Simulation summary

wurtzite AlN in #186, Li–B defect pair (Li$_{\mathrm{Al}}$–B$_{\mathrm{Al}}$), spin-1/2 center with charge -1 and roughly C1 symmetry by HSE06 -> combined contribution of all aluminum atoms to the net spin magnetisation 0.01 electrons, combined contribution of all boron atoms to the net spin magnetisation -0.01 electrons, combined contribution of all lithium atoms to the net spin magnetisation 0.02 electrons, combined contribution of all nitrogen atoms to the net spin magnetisation 0.98 electrons